Mg$_{8}$TiSi$_{3}$O$_{16}$ (#6); DFT-HSE06; photon energy at which the absorption coefficient reaches 10 μm⁻¹ 6.982 eV; R(589 nm) 6.080 %; refractive index at a wavelength of 589 nm 1.655; imaginary refractive index (589 nm) 0.000; refractive index at a wavelength of 193 nm 1.915; imaginary refractive index (193 nm) 0.000
RhSn$_{2}$ (#64), uniaxial strain ε = +2% along [100]; HSE12; computed VBM–CBM gap 0.00 eV; vs observed: unstrained RhSn2 (C16, I4/mcm): band gap 0 eV (a metal, no gap)